{"formula": "α-Al2O3", "sg": "#167", "case": "Hf–Hf complex (Hf_Al–Hf_Al), ground-state configuration in each charge state", "xc": "HSE06", "remark": "the spin is unsure; the supercell may bias an open shell's anisotropy; not checked against measurements", "slope of the defect formation energy versus biaxial strain in the (001) plane (tensile positive) for charge state 0 [meV/%]": -536, "lowest slope of formation energy vs. tensile strain among defect orientations, uniaxial stress along [100], charge 0 [meV/%]": -228, "rate of change of the formation energy with uniaxial-stress tensile strain along [100], q = 0, highest value over orientations [meV/%]": -163}